| formula | system | method | result |
|---|---|---|---|
| the transition state of the gas-phase ligand exchange VOCl3 + SiH3N(CH3)2 → VO(N(CH3)2)Cl2 + SiH3Cl | singlet path | ωB97X-D3(BJ) | distance between the V and Cl atoms of the bond being broken 2.49 Å; V-Cl Mayer bond order (breaking bond) 0.53; distance between the Si and N atoms of the bond being broken 2.12 Å; Si-N Mayer bond order (breaking bond) 0.47; forming V–N bond length 1.96 Å; MBO of the forming V–N bond 0.77 |
| the gas-phase insertion VCl4 + SiCl2 → V(SiCl3)Cl3 | - | ωB97X-D3(BJ) | interatomic distance of the former V–Cl bond in the product 3.65 Å; Mayer bond order of the broken V-Cl bond in the product 0.04; distance between the newly bonded V and Si atoms in the product 2.42 Å; MBO(V–Si) for the new bond in the product 0.91; distance between the newly bonded Si and Cl atoms in the product 2.03 Å; MBO(Si–Cl) for the new bond in the product 1.23 |